crystal	symmetry	case	theory	remark	result
YAlB	Cmcm	on the lattice of YAlC	AM05	-	density of states N(E) averaged over approximately EF ± 0.2 eV 0.568 states/eV per atom
Ge3Pb2C3	No. 42	-	LDA	without LO-TO splitting	top zone-centre optical mode 627 1/cm
ZrCo2P2	No. 164	+2% [11-20] uniaxial strain	MACE-MPA-0 (machine-learned potential)	-	strain energy per atom 2.711 meV per atom; uniaxial normal stress (compression negative) 3.160 GPa
Sb2O2Se	No. 11	-	r2SCAN+D4	doubtful	hole effective mass mh* harmonically averaged over directions 0.930 m0